Simulation summary

At the PBEsol level, B5N2P2As (I-4m2, no. 119) shows a min. optical phonon freq. at Γ (imag. as negative) of 166.8 cm^-1.
At the HSE06 level, Ti3WPd2 (Cmmm) (at 3 GPa) shows a min. optical phonon freq. at Γ (imag. as negative) of 88.93 cm^-1.